Computed values

When BaAl2Si2 (I4/mmm) (r2SCAN structure) is calculated with HSE06 + Boltzmann transport with a constant mean free path (remark: the same calculation in r2SCAN missed its lab check), the Hall carrier density at 295 K from the absolute value of the average Hall coefficient is 0.557 ×10²² cm⁻³ and the μH/λ at 295 K (mean free path λ in nm) is 2.56 cm²/(V s).

When (cyclopentadienyl)tris(dimethylamido)hafnium adsorbed on a full inhibitor layer of 2,2,6,6-tetramethyl-3,5-heptanedione (enol) (bound by Hthd + OH* → C11H19O2* + H2O; 1.4 per nm²) on amorphous SiO₂ surface with an OH density of 4.1 nm⁻² (10 Pa gas pressure, 1.45 nm² cell) is calculated with transition-state theory on r2SCAN+rVV10 (remark: not checked against measurements; one patch of a glass that a learned potential made; the reference layer relaxed to a lower form; the slab has a lower form; with estimated vibrations), the log10(equilibrium coverage) of the molecularly adsorbed species at 250 °C, as a fraction of sites and with reactions neglected is -7.6.

When the reaction [C5H7O2]* + RuCpEt(CO)2 → [C5H7O2]Ru(C5H5)Et(CO)* + CO (RuCpEt(CO)2 = dicarbonyl(cyclopentadienyl)(ethyl)ruthenium) at a full inhibitor layer of acetylacetone (enol) (bound by Hacac → C5H7O2* + ½ H2; 2.5 per nm²), less one molecule per cell, on clean ruthenium (0001) surface (in-plane cell area 1.57 nm²) is calculated with r2SCAN+rVV10 (remark: not checked against measurements; from a constrained structure, not a true saddle), the saddle-point energy relative to the isolated reactants is 0.12 eV and the Ea from the adsorbed state is 1.04 eV.

We ran LAK on r2SCAN geometries on an O atom (neighbours Ga at 1.86 Å (which has 4 O), Ga at 1.87 Å (3 O), Ga at 1.95 Å (5 O); 2.95 Å from the defect) at an O vacancy (charge +1; the missing O was bonded to 3 Ga; nearest metals Ga at 1.7 Å, Ga at 2.5 Å, Ga at 2.6 Å, Ga at 3.6 Å and Ga at 3.6 Å) in glassy Ga₂O₃ (remark: a learned potential made the glass; this form is never the stable one in HSE06) and found that its spin-up minus spin-down s-electron count in the atomic PAW sphere is 0.008 electrons and its atomic p spin population (PAW sphere) is 0.045 electrons.

We ran scalar-relativistic ωB97M-V on an isolated neutral B–Si atom pair (vs. Ecm, classical scattering on the repulsive part of V(r), lowest state found) (remark: not checked against measurements) and found that its elastic momentum-transfer cross section Qm at 100 eV is 1.72 Å², its elastic momentum-transfer cross section Qm at 300 eV is 0.834 Å², its elastic momentum-transfer cross section Qm at 1000 eV is 0.335 Å² and its elastic momentum-transfer cross section Qm at 3000 eV is 0.114 Å².

We ran r2SCAN with half a core hole on an O atom (of a hydroxyl; neighbours In at 2.08 Å (which has 6 O), In at 2.18 Å (5 O), Zn at 2.27 Å (5 O); H at 1.010 Å; 1.01 Å from the defect) at interstitial H (charge +1; as a hydroxyl; nearest metals Zn at 2.5 Å, Zn at 2.5 Å, In at 2.5 Å, Ga at 2.8 Å and Ga at 2.8 Å) in amorphous phase of In-Ga-Zn-O with 4:2:3 cation stoichiometry (1 eV line broadening, absolute energy scale set by the measured peak of ZnO) (remark: not checked against measurements; a learned potential made the glass) and found that its oxygen K-edge photoabsorption cross section at peak 1 of 4 is 0.53 Mb, its σ_abs at O K-edge peak 2 of 4 is 0.74 Mb, its O K-edge XANES intensity at the top of peak 3 of 4 (as a cross section) is 1.01 Mb and its O K-edge NEXAFS peak height (absolute cross section, 4th of 4 peaks) is 1.05 Mb.

We ran DFT (r2SCAN) on an O atom (bonded to 1 In and 2 Ga at 1.78 to 2.11 Å) in amorphous indium gallium oxide with an atomic In:Ga ratio of 1:1 (quenched sample no. 3, free of defects) (remark: such values missed their lab check; a learned potential made the glass) and found that its nuclear quadrupole coupling constant C_Q of ¹⁷O is 3.90 MHz and its quadrupole asymmetry parameter η is 0.55.

We ran HSE06 on r2SCAN+rVV10 geometries on w-GaN with 8.33% As on the anion sublattice (Ga₄₈N₄₄As₄ cell at zero stress, most favorable ferroelectric switching path found without constraints in 48 formula units) and found that its theoretical electronic band gap (at the transition state) is 2.43 eV.

When free-standing graphene with a divacancy (70 atoms per periodic cell of the layer) is calculated with r2SCAN+rVV10, the work function is 4.47 eV.

We ran optB88-vdW//rev-vdW-DF2 on an adlayer of Cp on Si-terminated C49-TiSi2(021) (axes a < c < b) (slab cell with a surface area of 1.36 nm²) (remark: not checked against measurements; the surface itself rearranges) and found that its mean formation energy per adsorbate at 3.7 per nm², against CH₄(g) and H₂(g) is 5.48 eV.

When Cl₂ on the TiN(111) surface with a full monolayer of O substituting for the next N layer (coverage 1.08 per nm², reacted: split into 2 × Cl (on Ti), 1 Cl-Cl bond opened) is calculated with vdW-DF2 (remark: not checked against measurements; an idealized termination; other products may be lower), the adsorption energy of the reacted state relative to the gas-phase molecule (negative if exothermic) is -4.69 eV.

We ran LAK on r2SCAN geometries on an O atom (bonded to 1 In and 2 Ga; 2.66 Å from the defect) at an O vacancy holding one H (charge -1; as H on metal; the missing O was bonded to 2 Ga and 1 Zn; nearest metals Ga at 2.0 Å, Ga at 2.2 Å, In at 2.6 Å, Zn at 2.6 Å and Ga at 3.3 Å) in amorphous InGaZnO4 of low density (5.24 g/cm³) (remark: such values missed their lab check; a learned potential made the glass; it may ionize in a larger cell; metals trap two of the electrons, and in HSE06 such forms are almost never as stable as charge +1) and found that its nuclear quadrupole coupling constant C_Q of ¹⁷O is 4.84 MHz.

We ran PBEsol (partly with r2SCAN force constants) + T-matrix and Boltzmann transport on Nb on Si's site in zinc-blende GeSi (F-43m) (ordered model, charge -1, 2 unpaired electrons, no free-carrier scattering) (remark: the same calculation in r2SCAN missed its lab check on dopants that give free carriers; leaves out scattering by the defect's spin or reorientation; from a small supercell, whose images affect the defect strongly; the real, disordered material conducts heat much less well) and found that its concentration of defects at which the phonon thermal conductivity at 300 K falls by 10% is 1e+18 per cm³ and its concentration of defects at which the phonon thermal conductivity at 300 K falls by 50% is 3.1e+19 per cm³.

We ran B2GP-PLYP-D3(BJ)//ωB97X-D3(BJ) on the gas-phase dissociative electron attachment e⁻ + Ta(NtBu)F → Ta(NtBu) + F⁻ (remark: not checked against measurements) and found that its reaction threshold energy from thermochemistry at 0 K is 2.71 eV.

We ran transition-state theory on optB88-vdW//r2SCAN+rVV10 on trichloro(cyclopentadienyl)hafnium adsorbed on amorphous Ta₂O₅ surface with an OH density of 4.7 nm⁻² (in-plane cell area 1.27 nm²) (remark: not checked against measurements; includes a surface proton's move; one patch of a glass that a learned potential made; the slab has a lower form) and found that its Arrhenius activation energy Ea,des for desorption of the intact molecule, T = 250 °C is 1.89 eV, its common logarithm of k_des in s⁻¹ for the molecularly adsorbed species leaving intact at 150 °C is -3.8, its common logarithm of k_des in s⁻¹ for the molecularly adsorbed species leaving intact at 250 °C is 0.6, its common logarithm of k_des in s⁻¹ for the molecularly adsorbed species leaving intact at 350 °C is 3.5 and its common logarithm of k_des in s⁻¹ for the molecularly adsorbed species leaving intact at 450 °C is 5.6.

We ran ωB97M-V//PBE0-D3(BJ) on the gas-phase reaction La(NMe2)3 + H2O → La(NMe2)2(OH) + HNMe2 (remark: not checked against measurements) and found that its ΔH_298K for the reaction is -75.4 kJ mol⁻¹, its Gibbs free energy of reaction at 298 K and 1 bar is -87 kJ mol⁻¹, its Gibbs free energy of reaction at 500 K and 1 bar is -96 kJ mol⁻¹ and its Gibbs free energy of reaction at 700 K and 1 bar is -105 kJ mol⁻¹.

We ran HSE06 ΔSCF on r2SCAN+rVV10 geometries on an O atom (bonded to C and Hf; accepting an H bond from N; one of 4 alike) of intact adsorbed Hf(OMe)4 on β-Si3N4(0001) with 6.0 NH2 and 6.0 NH per nm² (coverage 0.67 per nm²) (remark: not checked against measurements) and found that its O 1s CLS vs. the central O of C–O–Hf in gaseous Hf(OMe)4 is -1.67 eV.

We ran RPBE on B at the Ru(0001)/Ta-terminated WC-type TaN(0001) coincidence interface (one solute atom per 1.01 nm², with TaN strained 2.2% and 2.2% to fit a 16:13 surface-cell match at 13.9° rotation) (remark: the same calculation in r2SCAN missed its lab check; an idealized interface, with no sites tried inside the TaN; the conductor would break within itself first) and found that its Δ(2γ_int) per solute atom in the Rice-Wang model, solute on the Ru fracture surface (negative = embrittling) is 0.62 eV.

When the gas-phase dissociative electron attachment e⁻ + Sb(SiMe3) → Sb⁻ + SiMe3 is calculated with B2GP-PLYP-D3(BJ)//ωB97X-D3(BJ) (remark: not checked against measurements), the reaction threshold energy from thermochemistry at 0 K is 1.36 eV.

When hydroxylated rutile SnO2(110), with 4.7 terminal OH and 4.7 bridging OH per nm², after replacing 9.3 OH per nm² by F (1.29 nm² cell) is calculated with r2SCAN+rVV10 (remark: sensitive to the slab's thickness), the valence band edge of the top half of the slab, referenced to the vacuum level is -9.96 eV and the conduction band minimum of the slab's upper half relative to vacuum is -7.75 eV.

When Ni in an interstitial position in monoclinic HfO₂ (P2₁/c) (charge +1, spin 1/2, about Ci symmetry, nucleus: Ni with 4 O at 1.98 to 1.99 Å and 2 Hf at 2.47 to 2.48 Å, part of the defect and with the most spin) is calculated with DD-PBE0 on HSE06 geometries (remark: transition-metal guests' couplings missed their lab check; much of the isotropic part may be the PAW potential's error; the orbital term is left out, and may be large), the isotropic ⁶¹Ni hyperfine interaction is 124 MHz.

When an isolated neutral H–Zr atom pair (lowest-energy state found, μ > 0 for Zr(δ+) polarity) is calculated with scalar-relativistic r2SCAN, the dipole moment with the atoms 1.2 Å apart is 1.17 D, the dipole moment with the atoms 1.3 Å apart is 1.28 D, the dipole moment with the atoms 1.4 Å apart is 1.41 D and the dipole moment with the atoms 1.5 Å apart is 1.59 D.

We ran r2SCAN on r2SCAN+rVV10 geometries on a surface Si atom (bonded to 4 Ni, and to O of the adsorbate; 0.2 Å above the adsorbate-free surface's top heavy atom) beside intact adsorbed Co(CO)3(NO) on clean NiSi(010) surface (indexed in Pnma with b as the shortest axis) (coverage = 0.89/nm2) (remark: the thin slab distorts; the surface is metastable, as it has a lower form; partly dissociated, with a bond stretched by over 18%; a bond of the surface opens) and found that its ground-state Bader charge of Si is 1.25 e and its Bader charge on core-ionised Si, counting the hole's positive charge is 0.55 e.

We ran ωB97M-V//ωB97X-D3(BJ) on the gas-phase dissociative ionization e⁻ + GaMe2(SH) → GaMe(SH) + CH3⁺ + 2 e⁻ (remark: not checked against measurements) and found that its reaction threshold energy from thermochemistry at 0 K is 12.93 eV.

We ran B2GP-PLYP-D3(BJ)//ωB97X-D3(BJ) on dissociative electron attachment to gas-phase NiI(NH₂) yielding I⁻ and Ni(NH₂) (remark: not checked against measurements; spin-contaminated; an electronic state is unsure) and found that its reaction threshold energy from thermochemistry at 0 K is 0.55 eV.

When the gas-phase dissociative ionization e⁻ + GaMe(iBu) → GaMe + iBu⁺ (rearranged) + 2 e⁻ is calculated with PBE0-D3(BJ)//ωB97X-D3(BJ) (remark: not checked against measurements), the reaction threshold energy from thermochemistry at 0 K is 7.75 eV.

We ran detailed balance with unit sticking on optB88-vdW//rev-vdW-DF2 on Al(CH₃CH(CH₂)CH₃)3* on Al/Ni-terminated NiAl(110) (remark: the same calculation in rev-vdW-DF2 missed its lab check on binding energies; some starts fell apart, so it may be short-lived) and found that its log10 of the desorption rate constant in s⁻¹ at 200 °C is 4.6, its log10 of the desorption rate constant in s⁻¹ at 300 °C is 7.0 and its log10 of the desorption rate constant in s⁻¹ at 400 °C is 8.7.

We ran HSE06 on r2SCAN+rVV10 geometries on magnesium- and hafnium-codoped wurtzite Al₀.₆₇Sc₀.₃₃N, with 8.33% and 8.33% of cation sites occupied, respectively (zero stress, single Al₂₄Sc₁₆Hf₄Mg₄N₄₈ SQS, homogeneous polarization switching via the nonpolar h-BN-like phase) (remark: not checked against measurements) and found that its switching barrier Eb is 25.5 meV per formula unit.

We ran DFT (PBEsol) on wurtzite-structure GaN with 50% of its cation sites occupied by Sc ((0001) film, +3% biaxial strain, one Ga₂₄Sc₂₄N₄₈ SQS) (remark: the same calculation in r2SCAN+rVV10 missed its lab check) and found that its ε∞ (E ⊥ c) is 6.65 and its εzz^∞ (z ∥ c) is 7.12.

When a (202̄1) slab of Pd₂Si (P6̄2m) (outer planes as cut: Si/Pd/Pd/Pd at depths of 0.0/0.1/0.7/1.4 Å) is calculated with r2SCAN+rVV10//rev-vdW-DF2 (remark: not checked against measurements; the surface reconstructs far from this termination), the E_surf (at mid-range chemical potentials) is 1.96 J m⁻².

When a substitutional nitrogen defect (N_O) near the interface of bixbyite In₂O₃(001) capped with amorphous Al₂O₃ (7.2 Å from interface 1, on the bixbyite In₂O₃ side) is calculated with hybrid DFT (HSE06) (remark: one site in one model; a metastable level; this method missed its lab check), the +2/+1 thermodynamic transition level with respect to the VBM of bixbyite In₂O₃ is 1.72 eV and the +1/0 thermodynamic transition level with respect to the VBM of bixbyite In₂O₃ is 1.45 eV.

We ran r2SCAN with spin–orbit coupling + Boltzmann transport with a constant mean free path on Lu₅Sn₃ (P6₃/mcm) (DFT-r2SCAN optimised crystal structure) (remark: the same calculation in r2SCAN missed its lab check; may not be converged) and found that its Hall carrier density at 295 K from the absolute value of the average Hall coefficient is 0.593 ×10²² cm⁻³ and its μH/λ at 295 K (mean free path λ in nm) is 2.56 cm²/(V s).